Calculated properties

## cubic LiBa$_3$ (Pm$\bar{3}$m)
r2SCAN results
net magnetic moment: 0.09 μB per atom

## tetragonal Nb$_5$VSi$_2$ (I4/mcm), nonmagnetic calculation
r2SCAN results
density: 7.17 g/cm³
cohesive energy: 6.14 eV/atom
states at Fermi level: 0.56 per eV per atom

## tetragonal LaIrB (P4/nmm)
PBE results
volume: 20.4 Å³ per atom

## monoclinic Na$_2$ZnTiO$_4$ (P2/c)
r2SCAN results
volume: 10.6 Å³ per atom